Simulation summary

compound; case; functional; remark; E_vac(P+ face) − E_vac(P− face) [eV]
vacuum-separated HfO2 (111) slab containing 2 cation planes and constructed from the non-centrosymmetric orthorhombic structure (space group Pca2_1); polar c axis, OH⁻ groups added to the positive face and H⁺ ions to the negative face, 1 of each per 45 Å² surface cell; LDA on r2SCAN+rVV10 geometries; "not checked against measurements; sensitive to the arrangement of H"; 0.71